Computed values

| crystal | case | method | remark | energy of the initial state relative to the neutral dangling bond alone, H2 in the gas and a hole at the valence edge of 4H-SiC [eV] |
|---|---|---|---|---|
| C dangling bond (backed by three Si, a C adatom over a second-layer C) near the interface of nitrided SiO2 on the polar faces of 4H-SiC | 0.5 Å into the amorphous SiO2 from interface 1, the Si face, (0001), of 4H-SiC against nitrided SiO2, total charge +1, reaction: C-H + H in a bond of the channel → bare C + H2 | HSE06 | one path at one site in one model; the bonds that change differ from those named; an end point may not be fully relaxed; this method missed its lab check | -2.43 |